Calculated properties

1. amorphous InGaZnO4 (a-InGaZnO4), Ga atom (bonded to 5 O; 3.60 Å from the defect) at an O vacancy (charge 0; the missing O was bonded to 2 In, 1 Ga and 1 Zn; nearest metals In at 2.1 Å, Zn at 2.2 Å, In at 2.3 Å, Ga at 2.4 Å and Zn at 3.3 Å): HSE06 on r²SCAN geometries (remark: such values missed their lab check; a learned potential made the glass) quadrupole coupling C_Q of ⁷¹Ga -17.0 MHz